HISS run on zinc-blende gallium phosphide (space group F-43m), Pd at the Ga position, spin-polarized, total moment 1 μB at charge state -2 and 0 μB at charge state -3 (remark: such values missed their lab check) finished: vertical electron photoionization energy of the defect in charge state -3 = 0.39 eV, vertical transition energy for radiative hole capture, initial charge state -3 = 2.16 eV, optical ionization energy (vertical) for hole detrapping from charge -2 = 2.53 eV
DFT (r2SCAN) run on cubic Y2O3 (space group Ia-3), Zn on Y's site, on the Y site with 6 O neighbours at a mean 2.28 Å, net spin 2 μB at charge +1 and 1 μB at charge 0 (remark: the same atoms are lower as another defect; the host also self-traps holes; such energies were too low in their lab check) finished: optical ionization energy (vertical) for hole detrapping from charge +1 = 0.88 eV
DD-r2SCAN run on monoclinic HfO2 (space group P21/c), N on O's site next to a vacancy of O, on the O site with 3 Hf neighbours at a mean 2.08 Å and the O site with 3 Hf neighbours at a mean 2.08 Å, net spin 0 μB at charge +3 and 1 μB at charge +2, in a metastable form at charge +3 (remark: a lower electronic state was found; one charge is never the lowest (negative U); the host also self-traps holes; such values missed their lab check) finished: optical ionization energy (vertical) for hole detrapping from charge +3 = 5.45 eV
DFT (r2SCAN) run on cubic Sc2O3 (space group Ia-3), vacancy of O, net spin 0 μB at charge 0 and 1 μB at charge -1 (remark: one charge would lose its carrier to a band; such energies were too low in their lab check) finished: vertical electron photoionization energy of the defect in charge state -1 = 0.58 eV, vertical transition energy for radiative hole capture, initial charge state -1 = 3.86 eV
HISS run on monoclinic gallium oxide, C at the O position paired with an O-site vacancy, on O bonded to 3 Ga at 1.91 Å on average and O bonded to 4 Ga at 2.01 Å on average, magnetization 1 μB per cell at charge -1 and 0 μB per cell at charge -2, not the lowest-energy form at charge -2 (remark: one charge is never the lowest (negative U); such values missed their lab check) finished: vertical electron photoionization energy of the defect in charge state -2 = 1.96 eV
HISS run on anatase titanium dioxide (space group I41/amd), Y at the Ti position, spin-polarized, total moment 2 μB at charge state +1 and 1 μB at charge state 0 (remark: the same atoms are lower as another defect; the host also self-traps holes; such values missed their lab check) finished: optical ionization energy (vertical) for hole detrapping from charge +1 = 3.20 eV
HISS run on ordered Hf0.5Zr0.5O2 (space group Pc), F at the O position, O site, 1 Hf + 2 Zr neighbours at a mean 2.11 Å, net moment 1 μB at charge 0 and 0 μB at charge -1 (remark: such values missed their lab check) finished: vertical electron photoionization energy of the defect in charge state -1 = 1.74 eV
HISS run on alpha-quartz SiO2 (space group P3221), interstitial B, net spin 0 μB at charge +1 and 1 μB at charge 0, in a metastable form at charge 0 (remark: one charge is never the lowest (negative U); such values missed their lab check) finished: vertical electron photoionization energy of the defect in charge state 0 = 3.33 eV, vertical transition energy for radiative hole capture, initial charge state 0 = 5.64 eV